First-principles data

Na4SSe (P4/mmm), +2% biaxial strain in the (001) plane, other dimensions held
functional: LDA
remark: doubtful
directionally averaged hole effective mass (harmonic mean): 0.742 m₀

Sc<sub>3</sub>GaAlN<sub>5</sub> (I4mm, No. 107)
functional: r²SCAN
directionally averaged hole effective mass (harmonic mean): 0.343 m₀

MgZnGe<sub>2</sub>O<sub>6</sub> (Pmc2<sub>1</sub>, No. 26)
functional: LDA
directionally averaged hole effective mass (harmonic mean): 2.866 m₀

Sn<sub>3</sub>S<sub>4</sub>Se<sub>2</sub>, free-standing 2D crystal
functional: PBEsol
directionally averaged hole effective mass (harmonic mean): 0.467 m₀

MgCdZn2O4 (Pm), +1.5% shear strain between [100] and [010]
functional: PBEsol
directionally averaged hole effective mass (harmonic mean): 0.511 m₀
E<sub>strain</sub>: 0.310 meV per atom
shear stress: 0.436 GPa

Pb3HfTi2O9 (Cmmm)
functional: mBJ
remark: doubtful
directionally averaged hole effective mass (harmonic mean): 0.597 m₀

Na<sub>3</sub>H<sub>6</sub>TaO<sub>7</sub> (R3, No. 146), (0001)-plane biaxial strain: +0.8%
functional: LDA
remark: doubtful
directionally averaged hole effective mass (harmonic mean): 4.828 m₀

Ba<sub>3</sub>HfTi<sub>2</sub>O<sub>9</sub> (Amm2, No. 38)
functional: PBE
remark: doubtful
directionally averaged hole effective mass (harmonic mean): 1.364 m₀

ordered Ga<sub>0.5</sub>Al<sub>1.5</sub>O<sub>3</sub> (R-3, No. 148), uniaxial [11-20] strain of +1%
functional: PBEsol
remark: doubtful
directionally averaged hole effective mass (harmonic mean): 1.912 m₀

NaBr (Fm-3m), on the lattice of NaCl
functional: PBEsol
directionally averaged hole effective mass (harmonic mean): 0.798 m₀

YAlN2 (C2/m)
functional: r²SCAN
directionally averaged hole effective mass (harmonic mean): 1.052 m₀

YAl<sub>3</sub>O<sub>6</sub> (R3, No. 146)
functional: PBEsol
remark: doubtful
directionally averaged hole effective mass (harmonic mean): 1.046 m₀

Y<sub>3</sub>Si<sub>6</sub>N<sub>11</sub> (P4bm, No. 100), (110)-plane biaxial strain: -2.25%
functional: PBEsol
directionally averaged hole effective mass (harmonic mean): 1.499 m₀
E<sub>strain</sub>: 13.55 meV per atom
mean biaxial stress (tension positive): -8.111 GPa

Ca2PbZrO6 (Fm-3m)
functional: PBEsol
remark: doubtful
directionally averaged hole effective mass (harmonic mean): 1.275 m₀

chalcopyrite CuAlS2 (I-42d), +2% uniaxial strain along [100], other dimensions held
functional: PBE
directionally averaged hole effective mass (harmonic mean): 0.736 m₀
E<sub>strain</sub>: 2.322 meV per atom
uniaxial stress σ (positive in tension): 2.109 GPa
expt.: unstrained CuAlS2 (I-42d): hole mass = 1.1 m_e (single crystal, heavy holes, topmost valence band V1, from exciton translation mass 1.0-1.3, exciton reflectivity analysis)

H2NbSbO6 (R-3)
functional: AM05
directionally averaged hole effective mass (harmonic mean): 1.054 m₀

TiGeO4 (Pnc2)
functional: PBE
remark: doubtful
directionally averaged hole effective mass (harmonic mean): 1.936 m₀

PbCdSSe (P3m1)
functional: PBE+U
directionally averaged hole effective mass (harmonic mean): 0.672 m₀

ordered Hf<sub>0.5</sub>Ti<sub>0.5</sub>O<sub>2</sub> (P2<sub>1</sub>/c, No. 14), +2.25% [001]/[010] shear strain
functional: PBE
directionally averaged hole effective mass (harmonic mean): 2.866 m₀
E<sub>strain</sub>: 3.153 meV per atom
shear stress: 3.858 GPa

InVO<sub>4</sub> (I4<sub>1</sub>/a, No. 88)
functional: r²SCAN
remark: doubtful
directionally averaged hole effective mass (harmonic mean): 1.905 m₀

ZnO (P6<sub>3</sub>mc, No. 186)
functional: r²SCAN
directionally averaged hole effective mass (harmonic mean): 0.538 m₀
VRH shear modulus G: 41.49 GPa
VRH Young's modulus: 114.0 GPa
elastic stiffness coefficient c<sub>11</sub>: 209.6 GPa
elastic stiffness coefficient c<sub>12</sub>: 133.3 GPa
expt.: ZnO (wurtzite, P63mc): hole mass = 0.59 m_e, Young's modulus = 124 GPa (Voigt average from measured single-crystal stiffnesses); ZnO (zincite, P63mc): shear modulus = 46.3 GPa (298 K, isotropic average, constant electric field)

CdMnTi<sub>2</sub>O<sub>6</sub> (R3, No. 146)
functional: PBE
remark: doubtful
directionally averaged hole effective mass (harmonic mean): 3.721 m₀

MoWSSe<sub>3</sub> (P3m1, No. 156), uniaxial [0001] strain of +3%
functional: LDA
directionally averaged hole effective mass (harmonic mean): 1.041 m₀

BaSc<sub>2</sub>TiO<sub>6</sub> (R32, No. 155)
functional: r²SCAN
remark: doubtful
directionally averaged hole effective mass (harmonic mean): 1.621 m₀

SrAl<sub>2</sub>HfO<sub>6</sub> (P4/mmm, No. 123)
functional: PBE
directionally averaged hole effective mass (harmonic mean): 0.843 m₀

SnWO<sub>5</sub> (Pmc2<sub>1</sub>, No. 26)
functional: r²SCAN
remark: doubtful
directionally averaged hole effective mass (harmonic mean): 3.608 m₀

NaLiTa2O6 (P4/mmm)
functional: PBE
remark: doubtful
directionally averaged hole effective mass (harmonic mean): 1.794 m₀

BaSrHfTiO6 (Pmmm), +1.5% uniaxial strain along [001], other dimensions held
functional: PBEsol
remark: doubtful
directionally averaged hole effective mass (harmonic mean): 1.251 m₀

W<sub>2</sub>SSe<sub>2</sub>Te (Cm, No. 8)
functional: optB88-vdW
directionally averaged hole effective mass (harmonic mean): 0.934 m₀

ordered Sn<sub>0.5</sub>Ge<sub>0.5</sub>O<sub>2</sub> (F-43m, No. 216)
functional: PBE
remark: doubtful
directionally averaged hole effective mass (harmonic mean): 2.650 m₀

ordered Mg<sub>0.5</sub>Zn<sub>0.5</sub>O (Pm, No. 6), (010)-plane biaxial strain: -2%
functional: PBE
directionally averaged hole effective mass (harmonic mean): 0.965 m₀
E<sub>strain</sub>: 5.402 meV per atom
mean biaxial stress (tension positive): -3.215 GPa

Ge<sub>4</sub>S<sub>2</sub>SeTe (Pm, No. 6)
functional: LDA
directionally averaged hole effective mass (harmonic mean): 0.221 m₀